- amorphous Ti86Nb14 oxide: r2SCAN meta-GGA (remark: a learned potential made the glass) dielectric constant κ (static) 31.242
- amorphous Ta51Si26Ti23 oxide: r2SCAN meta-GGA (remark: a learned potential made the glass) dielectric constant κ (static) 14.669
- amorphous 71.6SiO$_{2}$·23.2GeO$_{2}$·5.3Al$_{2}$O$_{3}$: r2SCAN meta-GGA (remark: a learned potential made the glass) dielectric constant κ (static) 4.612
- amorphous 51.5In$_{2}$O$_{3}$·34.8SnO$_{2}$·13.6SiO$_{2}$: r2SCAN meta-GGA (remark: a learned potential made the glass) dielectric constant κ (static) 14.259
- amorphous 46.2SnO$_{2}$·32.4ZnO·15.6In$_{2}$O$_{3}$·5.8GeO$_{2}$: r2SCAN meta-GGA (remark: a learned potential made the glass) dielectric constant κ (static) 15.362
- amorphous 32.4Y$_{2}$O$_{3}$·52.9ZrO$_{2}$·14.7Ta$_{2}$O$_{5}$: r2SCAN meta-GGA (remark: a learned potential made the glass) dielectric constant κ (static) 22.459
- amorphous Si85P15 oxide: r2SCAN meta-GGA (remark: a learned potential made the glass) dielectric constant κ (static) 4.059
- amorphous 76.5SiO$_{2}$·15.4Na$_{2}$O·8Al$_{2}$O$_{3}$: r2SCAN meta-GGA (remark: a learned potential made the glass) dielectric constant κ (static) 5.571
- amorphous Hf88Si12 oxide: r2SCAN meta-GGA (remark: a learned potential made the glass) dielectric constant κ (static) 16.154
- amorphous 85.1SiO$_{2}$·14.9La$_{2}$O$_{3}$: r2SCAN meta-GGA (remark: a learned potential made the glass) dielectric constant κ (static) 8.361
- amorphous 79SnO$_{2}$·13SiO$_{2}$·8ZnO: r2SCAN meta-GGA (remark: a learned potential made the glass) dielectric constant κ (static) 13.672
- amorphous 44.6Ta$_{2}$O$_{5}$·20.7Ga$_{2}$O$_{3}$·34.7ZrO$_{2}$: r2SCAN meta-GGA (remark: a learned potential made the glass) dielectric constant κ (static) 17.982
- amorphous 44.8TiO$_{2}$·21.2Al$_{2}$O$_{3}$·33.9HfO$_{2}$: r2SCAN meta-GGA (remark: a learned potential made the glass) dielectric constant κ (static) 18.226
- amorphous 62TiO$_{2}$·38SiO$_{2}$: r2SCAN meta-GGA (remark: a learned potential made the glass) dielectric constant κ (static) 12.668
- amorphous 79.5ZrO$_{2}$·20.5Ta$_{2}$O$_{5}$: r2SCAN meta-GGA (remark: a learned potential made the glass) dielectric constant κ (static) 22.788
- amorphous 52.9SiO$_{2}$·41.3MgO·5.8B$_{2}$O$_{3}$: r2SCAN meta-GGA (remark: a learned potential made the glass) dielectric constant κ (static) 6.598